Computed values

HSE06 with spin–orbit coupling predicts that holes in BaCa2Ti2H14 [I4/mmm] has a Seebeck coefficient at 900 K (doping 1e+18 per cm³) of 688 μV/K, a Seebeck coefficient at 900 K (doping 1e+19 per cm³) of 490 μV/K, a Seebeck coefficient at 900 K (doping 1e+20 per cm³) of 292 μV/K and a Seebeck coefficient at 900 K (doping 1e+21 per cm³) of 100 μV/K.
r²SCAN+rVV10 and r²SCAN gives AgAlP2S6 [C2] an electron Frohlich coupling of 0.819, an electron polaron binding of 28 meV, an electron polaron mass of 0.48 m_e, a hole Frohlich coupling of 1.20, a hole polaron binding of 41 meV and a hole polaron mass of 1.0 m_e.
r²SCAN predicts that GaRuSbO6 [P42nm] has a rms displacement at 298 K (Ga, c) of 0.052 Å, a rms displacement at 298 K (Ga, perpendicular to c) of 0.061 Å, a rms displacement at 298 K (Ru, c) of 0.044 Å, a rms displacement at 298 K (Ru, perpendicular to c) of 0.048 Å, a rms displacement at 298 K (Sb, c) of 0.045 Å and a rms displacement at 298 K (Sb, perpendicular to c) of 0.050 Å.
r²SCAN predicts that PN2H [P2_12_12_1] has a powder d of 3.09 pm/V, a largest d with pump and harmonic polarised alike of 4.22 pm/V and a Miller ratio of 0.190 pm/V.